DFT results

r²SCAN+rVV10 gives Sb_{Te} (site 2 of 2) in NbWSe3Te in #156 (1 in 6) a lattice constant a of 3.424 Å, a lattice constant c of 26.68 Å, a mean distance from the doped site to its 3 nearest neighbours of 2.779 Å and a change in volume per atom of -0.457 %.
HSE06 predicts that the (100) surface of KNaLaNbO5 in P4/nmm (11.5 Å film) has a surface energy of 0.8 J/m².
AM05 predicts that the (11-20) surface of MnCuGa in P-6m2 (8.1 Å film) has a density of states within about 0.2 eV of the Fermi level of 0.710 states/eV per atom, a spin polarisation near the Fermi level of -47.03 % and a largest spin moment on one atom of 3.346 μB.
r2SCAN predicts that Hf3GeO8 in #3 has a mean distance from Ge to its 6 nearest neighbours of 1.926 Å and a mean distance from Hf to its 6 nearest neighbours of 2.082 Å.